Calculated properties

With RPBE on r²SCAN geometries, we obtain for a recoiling N atom in BN (hexagonal BN structure, bonded to 3 B, 192-atom cell at 0 K, at r2SCAN+rVV10's lattice, kicked along [0.16 -1 0.84 0.47], 60° from pointing at a bonded neighbour, on a line that passes 1.0 Å from the N atom 4.2 Å ahead, one trajectory after a recoil of 24.8 eV) (remark: not checked against measurements) an energy stored in the relaxed damage of 10.24 eV.

Calculations on a recoiling F atom in AlF3 (aluminum fluoride) (α-AlF3 lattice, atom bound to 2 Al, 176-atom simulation cell, 0 K, knock-on along [0.7 0.3 -1 0.95], 28° from the nearest bond direction, trajectory line passing 0.8 Å from the F atom 5.0 Å in front, single simulation with 42.8 eV given to the recoil) with r²SCAN (remark: not checked against measurements) yield an energy stored in the relaxed damage of 5.55 eV.

Calculations on a recoiling N atom in GaN (gallium nitride) (space group #186) (wurtzite lattice, 4 Ga nearest neighbours, simulation cell of 192 atoms at 0 K, initial velocity at roughly 3° to [10-10] and 59° to the direction towards a bonded neighbour, along a line passing 0.5 Å from the Ga atom 3.7 Å in front, a single 20.6 eV recoil event) with HSE06 on r²SCAN geometries (remark: not checked against measurements) yield an energy stored in the relaxed damage of 8.02 eV.

Calculations on a recoiling Hf atom in HfO2 (monoclinic baddeleyite structure, axes a < b < c, β = 99°, bonded to 7 O, 192-atom cell at 0 K, kicked along [0.39 -0.19 -1], 57° from pointing at a bonded neighbour, on a line that passes 1.2 Å from the O atom 3.5 Å ahead, one trajectory after a recoil of 42.8 eV) with r²SCAN (remark: not checked against measurements) yield an energy stored in the relaxed damage of 2.84 eV.